First-principles data

We ran r2SCAN, of the electrons alone on Ba1 I8 Ra3 (space group Pm-3m, #221) and found that its double refraction is 0.000 and its refractive index n is 1.869.

We ran r2SCAN, of the electrons alone, at long wavelengths on Sr3As11P3 (space group P21) and found that its double refraction is 0.240 and its refractive index n is 3.161.